- LaRhP in I41md, (110) surface plane, 7.2-Å-thick slab: MS-PBEl E_vac − EF 3.2 eV
- PdTaF6, oxygen incorporated on the fluorine sublattice (site 1 of 2) in a sheet, sublattice concentration 1/24: GGA-PBEsol E_vac − EF 6.2 eV
- Sc5Ni4Zn in P4/mmm, (101) surface plane, 12.4-Å-thick slab: HSE E_vac − EF 3.6 eV
- MnPt6Ni5 in P2/m, (001) surface plane, 12.9-Å-thick slab: GGA-PBEsol E_vac − EF 5.4 eV